Formula & Symmetry & Case & Theory & Remark & Classical hole capture barrier at charge -1 from the configuration coordinate diagram [eV] & ΔE$_b$ for h⁺ capture (Marcus), initial charge state -1 [eV] \\
\hline
HfZrO4 & Pc & Pt on Hf's site, net spin 0 μB at charge 0 and 1 μB at charge -1 & r²SCAN & the host also self-traps holes; such barriers missed their lab check, and real ones can be far lower & 0.22 & 0.07 \\